DFT results

[r2SCAN] K2HfS2F2 (C2/m): magnetic moment per atom = 0.0 μB per atom
[PBEsol] Na2Ti5O11 (C2/m, No. 12): magnetic moment per atom = 0.0 μB per atom
[r2SCAN] Ni3Be2Si4 (I4/mmm, No. 139): magnetic moment per atom = 0.0 μB per atom
[r2SCAN] HfH3 (P6_3/mmc, No. 194): magnetic moment per atom = 0.0 μB per atom
[r2SCAN] SmInO3 (P6_3cm, No. 185) (remark: 4f moments left out): magnetic moment per atom = 0.0 μB per atom
[r²SCAN+rVV10] Li2PtSe2 (Cmc2_1, No. 36): magnetic moment per atom = 0.0 μB per atom
[r²SCAN+rVV10] NaSr2Ni3N3 (Pmmm): magnetic moment per atom = 0.0 μB per atom
[r²SCAN+rVV10] SrAgO2 (P4/mmm, No. 123): magnetic moment per atom = 0.0 μB per atom
[r2SCAN] ScAl3O6 (P1, No. 1): magnetic moment per atom = 0.0 μB per atom
[r2SCAN] Ho3MgC (Pm-3m, No. 221) (remark: 4f moments left out): magnetic moment per atom = 0.2 μB per atom
[r²SCAN+rVV10] CaB2C4 (Amm2, No. 38): magnetic moment per atom = 0.0 μB per atom
[PBE] BeV2O6 (C222, No. 21): magnetic moment per atom = 0.0 μB per atom
[optB86b-vdW] MoOBr2 (C2/m, No. 12): magnetic moment per atom = 0.0 μB per atom
[r2SCAN] Tl2ReNCl4 (P4mm, No. 99): magnetic moment per atom = 0.0 μB per atom
[r2SCAN] Na2CuP (Cmcm, No. 63): magnetic moment per atom = 0.0 μB per atom
[r2SCAN] Na2HfF6 (P21/c): magnetic moment per atom = 0.0 μB per atom